According to GGA-PBEsol, Ni_Pd in a sheet of FePd2O6 (1 in 8) has a substitution energy E_sub of -0.96 eV.